Calculated properties

Formula; Space group; Functional; Remark; ΔE_mix vs. I-42d ZnSiAs2 and I-42d CdSiAs2 [meV per atom]
ordered Zn0.25Cd0.75SiAs2; C2, No. 5; PBE0; doubtful: it includes the strain energy of another functional's geometry; 8.388